crystal & space group & system & method & volume per atom [Å3/atom] \\
\hline
tetragonal H4 K1 Mg1 Rb1 & I4mm, no. 107 & at 10 GPa & PET-OMAD-S (machine-learned potential) & 12.4 \\
rhombohedral B2 Ga3 Sb5 & R3m, no. 160 & - & PET-OMat-S (machine-learned potential) & 25.0 \\
hexagonal Al1 Mg1 Y1 & P-62m, no. 189 & - & SevenNet-0 (machine-learned potential) & 23.3 \\
ZrTiNb2N4 & Pmmm & - & DFT (r2SCAN) & 10.8 \\